ZrIrPdZn [I-4m2, #119] by r²SCAN -> interband part of Im ε(ω) at a photon energy of 3 eV 14, interband part of Im ε(ω) at a photon energy of 5 eV 11